Calculated properties

* Nb5Ge3 in I4/mcm: DFT (r2SCAN) shear modulus 102 GPa, Young's modulus 260 GPa
* Sr6Mn2TiGe3O18 in Cmmm: DFT (r2SCAN) shear modulus 131 GPa, Young's modulus 320 GPa
* monoclinic AlLiSi2O6 in C2/c, monoclinic: DFT (r2SCAN) shear modulus 85 GPa, Young's modulus 215 GPa; vs measured: shear modulus = 72 GPa (spodumene, single crystal, 298 K, isotropic aggregate value); AlLiSi2O6 (keatite type, P41212): Young's modulus = 118 GPa (ceramic)
* triclinic MoIn31Se40S8 in P1, triclinic: r2SCAN+rVV10 shear modulus 22 GPa, Young's modulus 57 GPa